Computed values

r2SCAN meta-GGA predicts that SrPtSi in #187 has a ρ_calc of 7.37 g/cm3, an E_compound − E_competing phases of 130 meV/atom, an atomization energy per atom of 5.01 eV atom⁻¹ and a density of states at the Fermi level of 0.70 per eV per atom. r2SCAN meta-GGA predicts that ilmenite NiTiO3 has a ρ_calc of 5.13 g/cm3, an E_compound − E_competing phases of -7 meV/atom and an atomization energy per atom of 6.05 eV atom⁻¹. When NiTiO3 (R-3) is measured, the density is 5 g/cm³ (hexagonal, 298 K). r2SCAN meta-GGA predicts that TaOs in #123 has a ρ_calc of 19.30 g/cm3, an atomization energy per atom of 8.30 eV atom⁻¹ and a density of states at the Fermi level of 1.021 per eV per atom. r²SCAN+rVV10 gives Rb2CuTaS4 in #70 a ρ_calc of 4.11 g/cm3, an E_compound − E_competing phases of -13 meV/atom and an atomization energy per atom of 4.58 eV atom⁻¹. r2SCAN meta-GGA predicts that Cs3Mo2Br9 in R3m has a ρ_calc of 4.40 g/cm3 and an atomization energy per atom of 3.19 eV atom⁻¹. r2SCAN meta-GGA gives LiMo2S4F in R-3m a ρ_calc of 4.20 g/cm3, an E_compound − E_competing phases of 28 meV/atom and an atomization energy per atom of 4.69 eV atom⁻¹. r²SCAN+U predicts that Cs3NiO2(O2)2 in C2/c has a ρ_calc of 4.04 g/cm3 and an E_compound − E_competing phases of 33 meV/atom. r2SCAN meta-GGA gives Ti3Pt4Sb4 in #121 a ρ_calc of 9.98 g/cm3, an E_compound − E_competing phases of -138 meV/atom and an atomization energy per atom of 5.14 eV atom⁻¹.